First-principles data

Calculations on orthorhombic Cd$_{3}$Cs$_{2}$Te$_{4}$ (space group Ibam, no. 72) with r2SCAN+rVV10 yield an E$_{form}$ of -0.87 eV per atom.

Calculations on D022 Al$_{3}$Nb with MACE-MPA-0 (a learned potential that was trained on PBE), at its own relaxed structure and not DFT's yield an E$_{form}$ of -0.44 eV per atom.

As measured, CrCs2O4 (Pnma) has a formation enthalpy of -341.57 kcal/mol (298 K). With vdW-DF-cx, we obtain for orthorhombic CrCs$_{2}$O$_{4}$ (space group Pnma, no. 62) an E$_{form}$ of -2.16 eV per atom.

Calculations on γ-CuTi-type AgZr with HSE06 yield an E$_{form}$ of -0.12 eV per atom.